Simulation summary

| formula | system | functional | remark | reaction threshold energy from thermochemistry at 0 K [eV] |
|---|---|---|---|---|
| the gas-phase dissociative electron attachment e⁻ + NbOF → NbO + F⁻ | - | PBE0-D3(BJ)//ωB97X-D3(BJ) | not checked against measurements | 2.41 |
| gas-phase dissociative ionization e⁻ + GeH2(NHMe2) → GeH2⁺ (as loosely held pieces) + HNMe2 + 2 e⁻ | - | B2GP-PLYP-D3(BJ)//ωB97X-D3(BJ) | not checked against measurements | 9.99 |
| I⁺ + Cl⁻ ion-pair channel in gas-phase electron–ICl collisions | - | CCSD(T)//ωB97X-D3(BJ) | not checked against measurements | 8.77 |
| gas-phase ion-pair formation e⁻ + InMeEt → InEt⁺ + CH3⁻ + e⁻ | - | B2GP-PLYP-D3(BJ)//ωB97X-D3(BJ) | not checked against measurements | 7.98 |
| the gas-phase dissociative ionization e⁻ + LaMe3 → LaMe2 + CH3⁺ + 2 e⁻ | - | r2SCAN-D4//ωB97X-D3(BJ) | not checked against measurements | 12.65 |
| gas-phase ion-pair formation e⁻ + IrCp(C2Me2)(CO) → Ir(C2Me2)(CO)⁺ + Cp⁻ + e⁻ | C2Me2: 2-butyne | PBE0-D3(BJ)//ωB97X-D3(BJ) | not checked against measurements | 9.00 |
| the gas-phase dissociative ionization e⁻ + GeH3(NMe2) → GeH3⁺ + NMe2 + 2 e⁻ | - | ωB97M-V//ωB97X-D3(BJ) | not checked against measurements | 10.87 |
| the gas-phase dissociative ionization e⁻ + IrCp(CO)(PF3) → IrCp(PF3) + CO⁺ + 2 e⁻ | - | r2SCAN-D4//ωB97X-D3(BJ) | not checked against measurements; a ground state's spin is unsure | 17.07 |
| the gas-phase dissociative ionization e⁻ + Mo(EtCp)(CO)2 → Mo(CO)2 + EtCp⁺ + 2 e⁻ | - | B2GP-PLYP-D3(BJ)//ωB97X-D3(BJ) | not checked against measurements; a ground state's spin is unsure | 12.46 |
| gas-phase electron-impact dissociative ionization e + B(SiH3)2 → B(SiH3)⁺ + SiH3 + 2e | - | ωB97M-V//ωB97X-D3(BJ) | not checked against measurements | 11.52 |
| gas-phase dissociative electron attachment e⁻ + PdH(acac) → PdH + acac⁻ | acac: acetylacetonato | r2SCAN-D4//ωB97X-D3(BJ) | not checked against measurements | 0.07 |
| the gas-phase ion-pair formation e⁻ + YBr2 → YBr⁺ + Br⁻ + e⁻ | - | ωB97M-V//ωB97X-D3(BJ) | not checked against measurements | 7.50 |
| gas-phase electron-impact dissociative ionization e + InBr3(CO) → InBr3⁺ + CO + 2e | - | CCSD(T)//ωB97X-D3(BJ) | not checked against measurements | 10.56 |
| dissociative electron attachment to gas-phase GeF3I yielding GeF3⁻ + I | - | ωB97M-V//ωB97X-D3(BJ) | not checked against measurements | -1.19 |
| the gas-phase dissociative ionization e⁻ + SbH2F → SbHF + H⁺ + 2 e⁻ | - | r2SCAN-D4//ωB97X-D3(BJ) | not checked against measurements | 16.28 |
| gas-phase electron-impact dissociative ionization e + Rh(C2H4)(CO) → Rh(CO)⁺ + C2H4 + 2e | - | B2GP-PLYP-D3(BJ)//ωB97X-D3(BJ) | not checked against measurements | 9.36 |
| gas-phase ion-pair formation e⁻ + AlCl2(StBu) → AlCl(StBu)⁺ (rearranged) + Cl⁻ + e⁻ | - | PBE0-D3(BJ)//ωB97X-D3(BJ) | not checked against measurements | 7.99 |
| gas-phase ion-pair formation e⁻ + Ge(SiMe3)Cl3 → Ge(SiMe3)Cl2⁺ + Cl⁻ + e⁻ | - | r2SCAN-D4//ωB97X-D3(BJ) | not checked against measurements | 7.27 |
| the gas-phase dissociative ionization e⁻ + Rh(EtCp)(C2H4)2 → Rh(C2H4)2 + EtCp⁺ + 2 e⁻ | - | PBE0-D3(BJ)//ωB97X-D3(BJ) | not checked against measurements; a ground state's spin is unsure | 11.17 |
| gas-phase dissociative electron attachment e⁻ + SiMe2(OMe)2 → SiMe2(OMe) + OCH3⁻ | - | ωB97M-V//ωB97X-D3(BJ) | not checked against measurements | 3.76 |
| gas-phase electron-impact dissociative ionization e + GaF(OH)2 → Ga(OH)2⁺ + F + 2e | - | B2GP-PLYP-D3(BJ)//ωB97X-D3(BJ) | not checked against measurements | 13.09 |
| the gas-phase dissociative electron attachment e⁻ + GeMe2(NH2) → GeMe(NH2)⁻ + CH3 | - | B2GP-PLYP-D3(BJ)//ωB97X-D3(BJ) | not checked against measurements | 1.54 |
| electron-induced heterolytic dissociation RhBr(CO)3 → RhBr(CO)2⁻ + CO⁺ in the gas phase | - | CCSD(T)//ωB97X-D3(BJ) | not checked against measurements | 13.00 |
| gas-phase dissociative ionization e⁻ + InH3(OMe2) → InH2(OMe2) + H⁺ + 2 e⁻ | - | CCSD(T)//ωB97X-D3(BJ) | not checked against measurements | 16.75 |